First-principles data

Compound; Symmetry; System; Theory; Remark; Result
molybdenum deposition via Mo(CO)6(g) + 2 O3(g) → Mo(s) + 6 CO2(g); -; -; CCSD(T) with measured sublimation enthalpies; -; ΔH(298 K) of reaction -17.82 eV
(Ge, Ti)-codoped t-Hf0.5Zr0.5O2 (P42/nmc) with dopants on 3.12% and 3.12% of cation sites, respectively; -; stress-free, Hf15Zr15GeTiO64 SQS supercell, one configuration; r²SCAN+rVV10; the cell is held, and may deform if free; effective frequency of the polar lattice vibrations 176 cm⁻¹
vapor-phase exchange reaction of NbCl5 with SiH3N(CH3)2 yielding Nb(N(CH3)2)Cl4 and SiH3Cl; -; -; transition-state theory with Eckart tunneling on r²SCAN-D4//ωB97X-D3(BJ); not checked against measurements; "log₁₀[k∞(100 °C)/(cm³ molec⁻¹ s⁻¹)] -20.0; log₁₀[k∞(200 °C)/(cm³ molec⁻¹ s⁻¹)] -19.2; log₁₀[k∞(300 °C)/(cm³ molec⁻¹ s⁻¹)] -18.6; log₁₀[k∞(400 °C)/(cm³ molec⁻¹ s⁻¹)] -18.1"
bixbyite In2O3; -; Si-O pair (Si_In–O_i), charge +1, on the In site with 6 O at 2.13 to 2.23 Å, atom: Si with 5 O at 1.70 to 1.93 Å, part of the defect; r²SCAN ΔSCF; "such values missed their lab check; the frozen core may make Si's shifts 10 to 20% too large"; "Si 2p core-level binding energy shift relative to substitutional Si on the In site in charge state +1 -0.12 eV; initial-state term of ΔEB(Si 2p) (reference: Si on the In site, defect charge +1) -0.31 eV; final-state contribution to the Si 2p core-level shift relative to Si on the In site in charge state +1 0.19 eV"
Al(CH3CH(CH2)CH3)(N(CH3)2) adsorbed on Al/Sc-terminated Al3Sc(111); -; -; rev-vdW-DF2; this method missed its lab check; formation energy relative to Al(s), CH4(g), NH3(g) and H2(g) 2.54 eV
SiHF3 adsorbed on the Si-terminated TaSi2(10-12) surface; -; -; detailed balance with unit sticking on r²SCAN+rVV10//rev-vdW-DF2; "the same calculation in rev-vdW-DF2 missed its lab check on binding energies; some starts fell apart, so it may be short-lived"; "log10 of the desorption rate constant in s⁻¹ at 200 °C 12.8; log10 of the desorption rate constant in s⁻¹ at 300 °C 13.1; log10 of the desorption rate constant in s⁻¹ at 400 °C 13.2"
Cu on Sn's site in free-standing monolayer 1T-SnS2; -; -; dielectric-dependent range-separated hybrid r²SCAN; "a further charge may be stable; a charge is only barely stable"; "maximum stable charge state 2 e; most negative stable charge state -2 e"
gaseous AlCpCl; -; name: chloro(cyclopentadienyl)aluminium; ωB97M-V//ωB97X-D3(BJ); not checked against measurements; "IP_vert 7.02 eV; adiabatic ionisation energy 5.78 eV; electron affinity at the fixed neutral geometry 0.94 eV; EA_ad (rearranged anion structure) 1.93 eV; vertical detachment energy of the rearranged anion 3.12 eV"
a-TiO2 (4.1 OH/nm²); -; "reaction C5H13O2Si* + H2O → C5H14O3Si + H* at a full inhibitor layer of trimethoxy(propyl)silane (bound by Si(nPr)(OMe)3 + H* → SiC5H13O2* + CH4O; 2.0 per nm²), 1.46 nm² supercell"; rev-vdW-DF2//r²SCAN+rVV10; "r2SCAN+rVV10 missed its lab check on layers' densities and losses; one patch of a glass that a learned potential made; the reference surface relaxed to a lower form"; "energy barrier with respect to the adsorbed state 1.45 eV; transition-state energy relative to the separated reactants 0.70 eV; reaction energy before product desorption, relative to the separated reactants 0.08 eV; reaction energy between isolated reactants and isolated products 1.03 eV; E_des of the gaseous product 0.95 eV"
(Sc, Ta):Hf0.5Zr0.5O2, antipolar orthorhombic Pbca, Sc/(all cations) = 6.25%, Ta/(all cations) = 6.25%; -; stress-free, Hf14Zr14Sc2Ta2O64 SQS supercell, one configuration; HSE06 on r²SCAN+rVV10 geometries; not checked against measurements; calculated E_gap (counting any defect levels) 5.33 eV
protolytic equilibrium [As(OH)3] ⇌ [AsO(OH)2]⁻ + H⁺ in aqueous medium; -; -; r²SCAN-D4/SMD//B3LYP-D4 with 12 explicit outer waters; "the same calculation in ωB97M-V/SMD missed its lab check; the method's mean absolute error on like measurements is 2.6 log units; a structure keeps a stray imaginary mode"; negative base-10 logarithm of the acid dissociation constant at 25 °C 7.0
*CH3C(CH2)CH3 → *CH3C(CH2)CH2 + *H on the Al/Rh-terminated RhAl(110) facet; -; -; optB88-vdW//rev-vdW-DF2; the same calculation in rev-vdW-DF2 missed its lab check; "transition-state energy relative to the adsorbed reactant 0.83 eV; TS energy vs. gas-phase reactant -0.06 eV"
amorphous Al2O3/amorphous InGaZnO4 heterostructure; -; "In atom (bonded to 6 O at 2.09 to 2.37 Å; 4.6 Å into the amorphous InGaZnO4 from the interface) in a stack"; PBEsol ΔSCF on HSE06 geometries; "atoms' shifts narrowly missed their lab check; one small model of the interface"; "In 3d BE shift (reference: mean peak position inside the amorphous InGaZnO4 film) 0.17 eV; In 3d XPS shift (initial-state part, referenced to the average peak position inside the amorphous InGaZnO4 film) 0.22 eV; In 3d final-state shift vs. the mean BE inside the a-InGaZnO4 layer -0.05 eV"
monoclinic ZrO2; P21/c; As on O's site, charge +2, spin 1/2, on the O site with 3 Zr at a mean 2.09 Å, about C1 symmetry, nucleus: O with 3 Zr at 2.10 to 2.23 Å and 1 As at 2.28 Å, 2.28 Å from the atom with the most spin; DD-PBE0 on HSE06 geometries; this charge is never the stable one; "Fermi contact hyperfine coupling a_iso of ¹⁷O -20.0 MHz; A_dip(¹⁷O) (A∥ = A_iso + 2A_dip) -9.12 MHz; spin density integrated over the atom's Voronoi cell 0.058 electrons"
gaseous BaBr; -; name: barium monobromide; ωB97M-V without VV10//ωB97X-D3(BJ); -; total dipole moment 4.65 D
O-vacancy defect near the interface of an amorphous ZrO2 film on amorphous Al2O3; -; site with 1 Al and 2 Zr neighbors in amorphous ZrO2, 1.7 Å away from interface 2; HSE06 hybrid DFT; "one site in one model; the carrier is trapped on other atoms nearby"; "net magnetic moment (spin only) in charge state +1 1 μ_B; smallest Al-Zr spacing across the vacancy for defect charge +1 3.41 Å; Hirshfeld spin population of the most spin-polarized atom, Zr, charge state +1 0.37 μ_B"